{"compound": "oxygen vacancy with incorporated nitrogen near the interface between amorphous HfO2 and the amorphous InGaZn4O7 beneath it", "system": "z = 0.2 Å into amorphous HfO2, with z = 0 at interface 1", "method": "HSE06 hybrid DFT", "remark": "one site in one model; a metastable level; the glass itself may hold the carrier; this method missed its lab check", "0/-1 CTL referenced to the VBM of amorphous InGaZn4O7 [eV]": 1.90}
{"compound": "near-interface oxygen vacancy in a-Al2O3/a-InGaZn4O7", "system": "5.0 Å deep in the a-InGaZn4O7 layer measured from interface 2, bonded to 1 Ga, 3 In and 1 Zn", "method": "r2SCAN meta-GGA", "remark": "one site in one model; one charge is only metastable; the glass itself may hold the carrier; the same calculation in HSE06 missed its lab check", "+1/0 CTL referenced to the VBM of amorphous InGaZn4O7 [eV]": 1.40}